First-principles data

Task: estimate the DFT-PBEsol result for Ge4 Lu1 Ti1 Zr4 (P4/m, #83).
Answer: volume 18.8 Å³ per atom

Task: estimate the DFT (LDA) result for Bi2 Cs1 (Fd$\bar{3}$m, #227).
Answer: volume 36.1 Å³ per atom